DFT results

With HSE06, we obtain for substitutional Si on the C site near the SiO2/4H-SiC(11-20) interface (in 4H-SiC, d = 2.0 Å from interface 2, site CN = 4 (Si)) (remark: one site in one model; shallow levels aren't counted; includes a wider rearrangement of the stack; its depth differs with its charge) a q(E_F = E_VBM), 4H-SiC of 2 e and an equilibrium charge state at E_F = E_C in 4H-SiC of 0.00 e.

Calculations on an interstitial H atom close to the interface between Al2O3 and 4H-SiC(0001) (4.8 Å into the 4H-SiC from interface 2, the C face, (000-1), of 4H-SiC against Al2O3, bonded to 1 C + 1 Si at charge +1, bonded to 3 Si at charge -1) with r²SCAN (remark: one site in one model; shallow levels aren't counted) yield a q(E_F = E_VBM), 4H-SiC of 1 e and an equilibrium charge state at E_F = E_C in 4H-SiC of -1 e.